DFT results

Calculations on the gas-phase dissociative electron attachment e⁻ + SiH(OMe)3 → Si(OMe)3 + H⁻ with r2SCAN-D4//ωB97X-D3(BJ) (remark: not checked against measurements) yield a thermodynamic threshold (T = 0 K) of 3.22 eV.